First-principles data

DFT-HSE06 run on monoclinic Tl2NaRbBr4 [P2/m, No. 10] finished: calculated least direct gap = 3.71 eV, calculated band gap with spin-orbit coupling = 3.50 eV, calculated least direct gap with spin-orbit coupling = 3.50 eV
DFT-r2SCAN run on orthorhombic In4SrBa [Imm2, No. 44] finished: mean interband ε2 from 800 to 2500 nm = 27